Simulation summary

1. Ga2 Se1 Te1 (P-3m1, no. 164), 2D sheet, 1 layer: PBE+D3(BJ) directional harmonic mean hole mass ⟨1/m_h*⟩⁻¹ 0.191 mₑ
2. Ge1 Si1 (P-3m1, no. 164), Pb-for-Ge substitution (site 2 of 3), 4.17% Pb: PBE0 calculated largest spacing between adjacent energy levels near the Fermi level 1.371 eV, calculated electronic gap between occupied and empty levels 1.371 eV [experimental value: Si0.5Ge0.5 (alloy, amorphous): optical gap 1.43 eV (film, hydrogenated a-Si,Ge:H, about 50 at.% Ge, magnetron sputtered, Tauc plot)]
3. Au1 Pb4 Rh1 (I422, no. 97): PET-OMat-S (machine-learned potential) (remark: without LO-TO splitting) highest phonon wavenumber at q = 0 (without LO–TO splitting) 131 cm^-1
4. molybdenite (MoS2) (P6_3/mmc, no. 194), Fe-for-Mo substitution, 1 in 8: PET-OMat-S (machine-learned potential) (remark: doubtful: it includes the strain energy of another functional's geometry) substitutional energy 2.41 eV
5. Ge1 Si1 W1 (I4mm, no. 107): r2SCAN+D3(BJ)-ATM calculated energy band gap 0.00 eV
6. Ga1 In4 Sb5 (I-4m2, no. 119): DFT (r2SCAN) cell parameter a 4.586 Å, c-axis length 32.27 Å, ρ 5.567 g/cm³, mean distance to the closest neighbouring atom 2.792 Å, closest atom–atom distance 2.712 Å
7. Al2 Co1 Ni1 (P4/mmm, no. 123), (1 1 0) facet, 8.0 Å film: RPBE (remark: doubtful: it includes the strain energy of another functional's geometry) E_surf 1.59 J/m^2
8. S1 Zn1 (I-4m2, no. 119), neutral Li at an interstitial site, under -1.5% of biaxial strain in the (001) plane, 32-atom cell: DFT-PBE maximum atomic displacement in the host lattice 0.100 Å
9. Ag1 In1 (C2/m, no. 12), (1 0 0) facet, 12.2 Å film: DFT-PBE mean distance to the closest neighbouring atom 2.970 Å, slab thickness between the outermost nuclei 10.51 Å, closest atom–atom distance 2.907 Å
10. Pt2Ni2GeSi3 (Pm), neutral Si vacancy (next to 4 Ni and 1 Pt), 32-atom cell: DFT-PBEsol average outward displacement of the defect's nearest neighbors 0.076 Å, maximum atomic displacement in the host lattice 0.141 Å
11. SnGeSi6O16 (C2), neutral O vacancy (site 2 of 8), 24-atom cell: DFT (LDA) calculated largest spacing between adjacent energy levels near the Fermi level 3.521 eV, calculated electronic gap between occupied and empty levels 3.521 eV
12. Ga6 N5 P1 (Cm, no. 8): SevenNet-l3i5 (machine-learned potential) arithmetic mean of the Voigt and Reuss shear moduli 67.01 GPa, E_VRH 172.8 GPa, Poisson's ratio (Voigt–Reuss–Hill average) 0.290, theoretical Vickers hardness (H_v, empirical model) 10.12 GPa, longitudinal wave speed c_L in a polycrystal 6.364 km/s, S-wave velocity of the polycrystalline material 3.463 km/s
13. cubic BaZrO3, In-for-Ba substitution, 1 in 7: DFT (LDA) (remark: doubtful: the result may have an error that comes from the set-up or the analysis) doped-site bond distance d_avg, averaged over the 12 nearest neighbours 2.941 Å
14. Al1 N1, neutral N vacancy in a sheet, 32-atom cell: optB88-vdW E_vac − E_VBM 2.92 eV
15. Bi3SbSeTe5 (Pm), sheet, 1 layer: PBE+D3 (remark: doubtful) E_vac − E_VBM 4.42 eV
16. CdZnIn4O8 (F-43m), neutral O interstitial, 28-atom cell, from the pure elements: LAK (remark: doubtful: it includes the strain energy of another functional's geometry) energy of formation 1.75 eV